Computed values

Si: silicon with 4 Si added, in charge state +2, structure e881fa was studied in DFT-r2SCAN, where its E − E_initial equals -0.73 eV.